At the hybrid DFT (HSE06) level, cadmium manganese telluride (Cd₃MnTe₄) (R3m) (FM ordering) (remark: doubtful: it includes the strain energy of another functional's geometry) shows a formation enthalpy of -0.62 eV/atom. According to DFT (LDA), the Ti-Ni-Al compound TiNiAl₆ (C2/m) (C2/m-ordered, unlike-pair fraction 83%) (remark: doubtful: it includes the strain energy of another functional's geometry) has a formation enthalpy of -0.27 eV/atom. According to DFT (PBEsol), the Mn-Co compound MnCo₃ (P6₃/mmc) (remark: doubtful: it relaxed to a cell whose proportions differ from the given one's by over 8%) has a formation enthalpy of 0.01 eV/atom. At the SCAN level, zirconium platinum selenide (ZrPt₂Se₆) (P3̄1m) (remark: doubtful: it includes the strain energy of another functional's geometry) shows a formation enthalpy of -0.77 eV/atom. At the DFT (r2SCAN) level, magnesium lanthanum iron oxide (MgLa₂FeO₆) (C2/m) shows a formation enthalpy of -3.00 eV/atom. According to vdW-DF-cx, indium gallium aluminum arsenide (In₃GaAl₂As₆) (Cm) has a formation enthalpy of -0.27 eV/atom. According to hybrid DFT (HSE06), the U-Pd-Al compound UPd₂Al₃ (P6/mmm) (remark: not the ground state) has a formation enthalpy of -0.91 eV/atom. According to DFT (PBEsol), the Co-Pt-Ir-Al compound Co₂PtIr₂Al₃ (Pmm2) has a formation enthalpy of -0.46 eV/atom. At the DFT (LDA) level, scandium rhenium platinum silicide (Sc₂RePt₃Si₄) (P4̄m2) shows a formation enthalpy of -0.89 eV/atom. At the DFT (LDA) level, Ba₂Pd₂TeSeO₁₂ (C2) (remark: doubtful: it includes the strain energy of another functional's geometry) shows a formation enthalpy of -1.65 eV/atom. At the DFT (PBEsol) level, AgCS₃ (R3̄c) shows a formation enthalpy of 0.22 eV/atom. According to DFT (r2SCAN), the Ag-Au-In compound Ag₁₂AuIn₃ (P4/mmm) has a formation enthalpy of -0.05 eV/atom. At the PET-OMat-S (machine-learned potential) level, Hf4FeCuP2 (Pm) shows a formation enthalpy of -0.80 eV/atom. At the MS0 level, the Hf-Pt-Ru compound Hf₂Pt₃Ru₃ (Pmmm) (remark: doubtful: it includes the strain energy of another functional's geometry) shows a formation enthalpy of -0.79 eV/atom. At the hybrid DFT (HSE06) level, scandium silver germanide (ScAgGe₂) (P4/nmm) shows a formation enthalpy of -0.34 eV/atom. At the hybrid DFT (HSE06) level, the Y-Fe-Au compound Y₃Fe₂Au (P4/mmm) (remark: doubtful) shows a formation enthalpy of -0.26 eV/atom.